Calculated properties

(-111)-oriented monoclinic HfO₂ after surface hydroxylation (2.3 × 10¹⁴ terminal and 2.3 × 10¹⁴ bridging OH groups/cm²), C atom (bonded to 3 H and Si; one of 3 alike) of intact adsorbed SiMe3(OMe), coverage 0.76 per nm² / r2SCAN ΔSCF on r2SCAN+rVV10 geometries (remark: not checked against measurements; at best metastable, as a reacted form is lower) / core-level C 1s binding-energy shift (relative to C bonded to 3 H and Si in gaseous SiMe3(OMe)): 0.03 eV / initial-state part of the C 1s shift (relative to C bonded to 3 H and Si in gaseous SiMe3(OMe)): 0.90 eV / final-state (screening) part of the C 1s shift (relative to C bonded to 3 H and Si in gaseous SiMe3(OMe)): -0.87 eV
Mo(110)-(2×1)-O (θ = 1/2, 3-fold hollow sites), C atom (in C2H6Al; bonded to 3 H and Al; one of 2 alike) of reacted AlMe3 (split into C2H6Al (on O) and CH3 (on Mo)), coverage 0.89 per nm² / PBEsol ΔSCF on r2SCAN+rVV10 geometries (remark: not checked against measurements; other products may be lower) / C 1s binding energy plus the adsorbate-free surface's work function, minus the 1s binding energy of C bonded to 3 H and Al in gaseous AlMe3: -1.07 eV
Si(110), with one H on each top Si atom, C atom (in C2H5O2; bonded to H, 2 O and C) of reacted acetic acid (turned into C2H5O2 (with H from the slab, on Si)), coverage 0.80 per nm² / r2SCAN ΔSCF on r2SCAN+rVV10 geometries (remark: not checked against measurements; other products may be lower) / C 1s binding energy minus that of C bonded to 2 O and C in gaseous AcOH: -2.64 eV / C 1s chemical shift in the initial-state approximation, referenced to carbon bonded to 2 O and one C in the free AcOH molecule: -0.45 eV / core-hole screening contribution to the C 1s binding energy shift with respect to C bound to 2 O and another C in gaseous AcOH: -2.19 eV
amorphous SiO₂ surface with Si-CH₃ species at an areal density of 4.1 nm⁻², C atom (in CO2; bonded to 2 O, and to C of the surface) of reacted CO2 (turned into C2H3O2 (with CH3 from the slab, on Si)), coverage 0.69 per nm² / HSE06 ΔSCF on r2SCAN+rVV10 geometries (remark: not checked against measurements; one small patch, and a learned potential made the glass; other products may be lower) / C 1s CLS relative to C coordinated to 2 O in an isolated CO₂ molecule: -3.66 eV
pristine tungsten (110) substrate, C atom (in CO; bonded to O, and to 4 W of the surface) of reacted CO2 (split into CO (on W) and O (on W)), coverage 0.88 per nm² / RPBE ΔSCF on r2SCAN+rVV10 geometries (remark: not checked against measurements; other products may be lower) / C 1s chemical shift from carbon bonded to 2 O in the free CO₂ molecule, vacuum-referenced by adding the adsorbate-free surface's work function: -7.78 eV
4H-carborundum, magnesium–hydrogen defect pair (Mg_Si–Hᵢ), 4H polytype, charge -1, on the Si site with 4 C at 1.88 to 1.89 Å, atom: C with 1 H at 1.09 Å, 3 Si at 1.87 to 1.88 Å and 1 Mg at 2.55 Å, 1.1 Å from the defect / PBEsol ΔSCF on r2SCAN geometries (remark: such values missed their lab check; it made C-H's shift too negative) / C 1s binding energy shift with respect to the corresponding site in the pristine bulk: -0.01 eV / C 1s BE shift referenced to the mean over C sites in the pristine host: 0.02 eV
(111) surface of TiN with a full oxygen overlayer where the next nitrogen layer would lie and hydrogen on every third oxygen atom, C atom (bonded to 3 H and O; one of 4 alike) of intact adsorbed Hf(OMe)4, coverage 1.08 per nm² / r2SCAN ΔSCF on r2SCAN+rVV10 geometries (remark: not checked against measurements; an idealized termination; the hole is probably overscreened in this small cell) / core-level C 1s binding-energy shift (relative to C bonded to 3 H and O in gaseous Hf(OMe)4, after adding the adsorbate-free surface's work function): -0.85 eV / final-state (screening) part of the C 1s shift (relative to C bonded to 3 H and O in gaseous Hf(OMe)4, after adding the adsorbate-free surface's work function): -1.20 eV
bare α-Al₂O₃ (0001) substrate, C atom (bonded to H, 2 C and Zr) of intact adsorbed ZrCp(NMe2)3, coverage 0.73 per nm² / HSE06 ΔSCF on r2SCAN+rVV10 geometries (remark: not checked against measurements; partly dissociated, with a bond stretched by over 18%; at best metastable, as a reacted form is lower) / core-level C 1s binding-energy shift (relative to C bonded to H, 2 C and Zr in gaseous ZrCp(NMe2)3): -0.53 eV
bare wurtzite ZnO(10-10), C atom (in C4H12HfN2; bonded to 3 H and N; C-N 1.46 Å) of the adsorbed product of the step Hf(NMe2)3* → Hf(NMe2)2* + NMe2* (earlier: Hf(NMe2)4 dissociates at its bond to NMe2), coverage 0.75 per nm² / PBEsol ΔSCF on r2SCAN+rVV10 geometries (remark: not checked against measurements; the product may have lower forms) / core-level shift (CLS) of C 1s referenced to the C atom with 3 H and one N as nearest neighbors in an isolated Hf(NMe2)4 molecule: 0.08 eV
pristine copper (111) substrate, C atom (bonded to O and 2 C) of intact adsorbed acetone, coverage 1.14 per nm² / r2SCAN ΔSCF on r2SCAN+rVV10 geometries (remark: not checked against measurements) / core-level C 1s binding-energy shift (relative to C bonded to O and 2 C in gaseous acetone, after adding the adsorbate-free surface's work function): -2.79 eV / initial-state part of the C 1s shift (relative to C bonded to O and 2 C in gaseous acetone, after adding the adsorbate-free surface's work function): 1.88 eV / final-state (screening) part of the C 1s shift (relative to C bonded to O and 2 C in gaseous acetone, after adding the adsorbate-free surface's work function): -4.67 eV
0.25 ML O(hcp)/Ru(0001)-(2×2), C atom (in C5H5Ru; bonded to H, 2 C and Ru; one of 5 alike) of the adsorbed product of the step RuCp2 → Ru(C5H5)* + C5H5*, coverage 0.99 per nm² / PBEsol ΔSCF on r2SCAN+rVV10 geometries (remark: not checked against measurements; the product may have lower forms) / ΔBE(C 1s) vs. C bonded to H, 2 C and Ru in RuCp2(g) after adding Φ of the adsorbate-free surface: -0.31 eV
bare Si0.5Ge0.5(100), with buckled dimers (p(2×2)), C atom (bonded to 3 H and O) of intact adsorbed MeOH, coverage 0.82 per nm² / HSE06 ΔSCF on r2SCAN+rVV10 geometries (remark: not checked against measurements; one random arrangement of the alloy; less sure, as electrons probably drifted into a level that the hole pulls down) / C 1s XPS chemical shift from C bound to 3 H and one O in gaseous methanol: -0.38 eV
Ir(111) with a quarter monolayer of O adsorbed at fcc hollows in a (2×2) pattern, C atom (in C2H5; bonded to 2 H and C, and to O of the surface) of reacted GaEt3 (split into C2H5Ga (on Ir and O), C2H5 (on O) and C2H5 (on Ir)), coverage 0.98 per nm² / r2SCAN ΔSCF on r2SCAN+rVV10 geometries (remark: not checked against measurements; other products may be lower) / core-level C 1s binding-energy shift (relative to C bonded to 2 H, C and Ga in gaseous GaEt3, after adding the adsorbate-free surface's work function): 1.60 eV / initial-state part of the C 1s shift (relative to C bonded to 2 H, C and Ga in gaseous GaEt3, after adding the adsorbate-free surface's work function): 3.24 eV / final-state (screening) part of the C 1s shift (relative to C bonded to 2 H, C and Ga in gaseous GaEt3, after adding the adsorbate-free surface's work function): -1.64 eV
pristine cobalt (0001) substrate, C atom (in C4H10Al; bonded to 2 H, C and Al; C-C 1.53 Å, C-Al 2.03 Å) of reacted AlEt3 (split into C4H10Al (on Co) and C2H5 (on Co)), coverage 1.19 per nm² / PBEsol ΔSCF on r2SCAN+rVV10 geometries (remark: not checked against measurements; other products may be lower) / core-level C 1s binding-energy shift (relative to C bonded to 2 H, C and Al in gaseous AlEt3, after adding the adsorbate-free surface's work function): -1.05 eV
zinc-blende gallium monoarsenide, carbon–vacancy defect pair (C_As–V_As), charge 0, atom: C with 4 Ga at 1.98 to 2.07 Å, part of the defect / r2SCAN ΔSCF (remark: such values missed their lab check; one k-point can split like atoms by about 0.3 eV) / ΔE_B(C 1s) relative to C_As (q = -1): 0.36 eV / initial-state contribution to the C 1s core-level shift relative to substitutional C on the As site in charge state -1: 0.35 eV / final-state relaxation contribution to the C 1s BE shift (reference: C on the As sublattice at charge -1): 0.01 eV
(0001) face of beta-Si₃N₄ bearing 6.0 OH and 6.0 NH species per square nanometre, C atom (in C6H18HfN3; bonded to 3 H and N; one of 6 alike) of the adsorbed product of the step O-H* + Hf(NMe2)4 → O-Hf(NMe2)3* + HNMe2, coverage 0.67 per nm² / HSE06 ΔSCF on r2SCAN+rVV10 geometries (remark: not checked against measurements; the surface is metastable, as it has a lower form; the product may have lower forms) / core-level shift (CLS) of C 1s referenced to the C atom with 3 H and one N as nearest neighbors in an isolated Hf(NMe2)4 molecule: 0.06 eV
pristine rhodium (111) substrate, C atom (in C2H5; bonded to 2 H and C, and to Rh of the surface) of the adsorbed product of the step ZnEt2 → ZnEt* + Et*, coverage 1.01 per nm² / r2SCAN ΔSCF on r2SCAN+rVV10 geometries (remark: not checked against measurements; the product may have lower forms) / C 1s CLS (reference: C bonded to 3 H and C in gas-phase Et2Zn, work function φ of the adsorbate-free surface added): -2.30 eV / initial-state part of the C 1s shift (relative to C bonded to 3 H and C in gaseous ZnEt2, after adding the adsorbate-free surface's work function): 1.24 eV / final-state (screening) part of the C 1s shift (relative to C bonded to 3 H and C in gaseous ZnEt2, after adding the adsorbate-free surface's work function): -3.54 eV
polar-face SiO₂/4H-SiC interface model 2, C atom (bonded to 3 Si at 1.79 to 1.80 Å; 0.0 Å from the defect's centre; 0.8 Å into the 4H-SiC from the interface at the C face (000-1) of 4H-SiC) at a C dangling bond (backed by three Si) (charge -1; 0.8 Å into the 4H-SiC from the interface at the C face (000-1) of 4H-SiC) in a stack / PBEsol ΔSCF on HSE06 geometries (remark: atoms' shifts narrowly missed their lab check; one small model of the interface) / C 1s core-level shift relative to the mean binding energy inside defect-free 4H-SiC: -1.81 eV / initial-state part of ΔE_B(C 1s) w.r.t. the mean E_B of interior sites in 4H-SiC with the defect absent: -1.73 eV / total minus initial-state C 1s core-level shift, both referenced to the mean line inside defect-free 4H-SiC: -0.08 eV
ZrO₂(-111) (monoclinic, hydroxylated, bridging OH at 4.5 nm⁻²), C atom (bonded to 3 H and C) of intact adsorbed EtOH, coverage 0.75 per nm² / r2SCAN ΔSCF on r2SCAN+rVV10 geometries (remark: not checked against measurements; a bond of the surface opens) / core-level C 1s binding-energy shift (relative to C bonded to 3 H and C in gaseous EtOH): -0.64 eV / initial-state part of the C 1s shift (relative to C bonded to 3 H and C in gaseous EtOH): 0.47 eV / final-state (screening) part of the C 1s shift (relative to C bonded to 3 H and C in gaseous EtOH): -1.11 eV
bare NiAl (110) substrate, C atom (bonded to 3 H and N; one of 2 alike) of intact adsorbed HNMe2, coverage 1.08 per nm² / r2SCAN ΔSCF on r2SCAN+rVV10 geometries (remark: not checked against measurements; the hole is probably overscreened in this small cell) / core-level C 1s binding-energy shift (relative to C bonded to 3 H and N in gaseous HNMe2, after adding the adsorbate-free surface's work function): -0.50 eV / final-state (screening) part of the C 1s shift (relative to C bonded to 3 H and N in gaseous HNMe2, after adding the adsorbate-free surface's work function): -2.22 eV
AlN (10-10) face with all top aluminum sites singly occupied by NH₂ and all top nitrogen sites singly occupied by hydrogen, C atom (in C4H10AlO; bonded to 3 H and Al) of the adsorbed product of the step N-H* + AlMe2(OiPr) → N-AlMe(OiPr)* + CH4, coverage 1.08 per nm² / r2SCAN ΔSCF on r2SCAN+rVV10 geometries (remark: not checked against measurements; the product may have lower forms) / C 1s binding energy shift relative to C bonded to 3 H and Al in gas-phase AlMe2(OiPr): -1.68 eV / initial-state part of the C 1s shift (relative to C bonded to 3 H and Al in gaseous AlMe2(OiPr)): -0.38 eV / final-state (screening) part of the C 1s shift (relative to C bonded to 3 H and Al in gaseous AlMe2(OiPr)): -1.30 eV